Computed values

Task: estimate the r2SCAN+U result for CoKCs2F6 (Fm-3m, No. 225) (non-spin-polarized).
Answer: E_f -2.8 eV atom⁻¹

Q: What does r2SCAN meta-GGA give for Co3Mn2VAs3 (Amm2, No. 38)?
A: The E_f is -0.3 eV atom⁻¹.

Q: What does GGA-PBE give for Pb4O3I2 (C222, No. 21)?
A: The E_f is -0.9 eV atom⁻¹.

Q: What does r2SCAN+rVV10 give for BiKCs2Cl6 (P21/c, No. 14)?
A: The E_f is -2.0 eV atom⁻¹.

Task: estimate the r2SCAN+rVV10 result for Y3CBr3 (R-3).
Answer: E_f -1.5 eV atom⁻¹

Task: estimate the r2SCAN+D4 result for SiF3 (C2/m).
Answer: E_f -3.1 eV atom⁻¹

Task: estimate the r2SCAN meta-GGA result for GaPtHf (P63mc, No. 186).
Answer: E_f -0.9 eV atom⁻¹

Q: What does r2SCAN meta-GGA give for AuCuLi2O4 (Fmmm, No. 69)?
A: The E_f is -1.1 eV atom⁻¹.

Task: estimate the HSE06 hybrid DFT result for Cd2OS (Pmc21, No. 26).
Answer: E_f -0.9 eV atom⁻¹

Task: estimate the r2SCAN meta-GGA result for Sn4PdCs4 (P42/n, No. 86).
Answer: E_f -0.4 eV atom⁻¹

Q: What does r2SCAN meta-GGA give for NiSrP (P63/mmc, No. 194) (non-spin-polarized)?
A: The E_f is -1.0 eV atom⁻¹.

Task: estimate the r2SCAN meta-GGA result for ordered Na0.5Li0.5BaAs (Ibam, No. 72).
Answer: E_f -1.1 eV atom⁻¹

Task: estimate the GGA-PBE result for Fe3Ta7B8 (P6/mmm, No. 191).
Answer: E_f -0.7 eV atom⁻¹

Q: What does r2SCAN+U+rVV10 give for CuMnBr4 (P2/c)?
A: The E_f is -0.8 eV atom⁻¹.

Task: estimate the r2SCAN meta-GGA result for Na2Fe(SO4)2·2H2O (P-1, No. 2).
Answer: E_f -1.5 eV atom⁻¹

Task: estimate the r2SCAN+U result for MnNaRb2Cl6 (I4/m, No. 87).
Answer: E_f -1.9 eV atom⁻¹

As measured, Al2O3(H2O) (phase not stated) has a formation enthalpy of -1970.7 kJ/mol (298 K).
Q: What does GGA-PBE give for AlO(OH) (I212121)?
A: The E_f is -2.1 eV atom⁻¹.

Q: What does r2SCAN meta-GGA give for AuNa2H6 (Fm-3m, No. 225)?
A: The E_f is 0.0 eV atom⁻¹.

Q: What does r2SCAN meta-GGA give for VMnTl2Cl6 (Fm-3m, No. 225)?
A: The E_f is -1.5 eV atom⁻¹.

Task: estimate the r2SCAN meta-GGA result for CuHfGe (Pnma, No. 62).
Answer: E_f -0.5 eV atom⁻¹

Task: estimate the r2SCAN meta-GGA result for AlFe3Ta2 (P63/mmc, No. 194).
Answer: E_f -0.2 eV atom⁻¹

Experiment gives PbI2 (P-3m1) a formation enthalpy of -41.8 kcal/mol (298 K).
Q: What does GGA-PBE give for PbI2 (Cmce, No. 64)?
A: The E_f is -0.7 eV atom⁻¹.

Q: What does GGA-PBE give for Rb3SbS4 (Cmc21, No. 36)?
A: The E_f is -0.9 eV atom⁻¹.

Task: estimate the GGA-PBE result for ordered Cs0.25Rb0.5K0.25Au (P4/mmm, No. 123).
Answer: E_f -0.3 eV atom⁻¹

Task: estimate the r2SCAN meta-GGA result for Ni6WV (P4/mmm, No. 123).
Answer: E_f -0.1 eV atom⁻¹

Q: What does r2SCAN meta-GGA give for CuKF4 (P21/m, No. 11)?
A: The E_f is -2.2 eV atom⁻¹.

Task: estimate the GGA-PBE result for GdMgN2 (R-3m).
Answer: E_f -0.8 eV atom⁻¹

Task: estimate the r2SCAN+rVV10 result for Tl3PaSe4 (I-43m).
Answer: E_f -0.7 eV atom⁻¹

Task: estimate the r2SCAN meta-GGA result for OsWHf (P4mm, No. 99).
Answer: E_f -0.3 eV atom⁻¹

Task: estimate the r2SCAN+rVV10 result for SiO2HF (P212121, No. 19).
Answer: E_f -2.5 eV atom⁻¹

Q: What does r2SCAN+U+rVV10 give for CrTl3Cl5 (P4bm, No. 100)?
A: The E_f is -1.2 eV atom⁻¹.

Q: What does r2SCAN meta-GGA give for EuSe2 (I4/mcm, No. 140)?
A: The E_f is -1.6 eV atom⁻¹.